HSEsol gives Bi2In2Te5 (space group Cm, no. 8) a ΔEf of -0.26 eV/atom.